First-principles data

monoclinic Y2RhGeSi (space group No. 12) by r2SCAN meta-GGA -> density of states at the Fermi energy 0.43 per eV per atom
antifluorite Rb2O (space group Fm-3m) by r²SCAN+rVV10 -> bulk modulus K 30 GPa
CaAgAu3 (space group Cmcm) by r2SCAN meta-GGA -> Ag 4d electron count per atom (filled states) 9.9, normalized first moment of the occupied Ag 4d projected density of states about EF -4.88 eV, Au 5d electron count per atom (filled states) 9.8, normalized first moment of the occupied Au 5d projected density of states about EF -4.45 eV
Mg14ZnFeO16 (space group P4/mmm) by r²SCAN+U -> Zn-site Vzz -0.38 ×10²¹ V/m², (Vxx − Vyy)/Vzz at the Zn site 0.00, magnitude of the Zn quadrupole coupling constant 1.12 MHz, highest pure quadrupole resonance frequency of zinc 0.335 MHz, Fe-site Vzz 18.9 ×10²¹ V/m², (Vxx − Vyy)/Vzz at the Fe site 0.00